DFT results

calcium rhodium silicide (CaRh<sub>2</sub>Si<sub>2</sub>) (I4/mmm) | PET-OMAD-S (machine-learned potential) | formation energy per atom -1.02 eV/atom
potassium lithium sulfide (K<sub>7</sub>LiS<sub>4</sub>) (P-43m) | r²SCAN (remark: doubtful: it includes the strain energy of another functional's geometry) | formation energy per atom -1.22 eV/atom